Calculated properties

## α-AlF₃ (R3̄c), Na dopant on an Al site
DD-RSH-CAM results
remark: this charge state isn't settled
nearest-neighbor Na-F distance (charge state 0): 2.02 Å
Δr(Na) from the lattice site, q = 0: 0.00 Å
nearest-neighbor Na-F distance (charge state -1): 1.95 Å
Δr(Na) from the lattice site, q = -1: 0.26 Å
nearest-neighbor Na-F distance (charge state -2): 2.04 Å
Δr(Na) from the lattice site, q = -2: 0.00 Å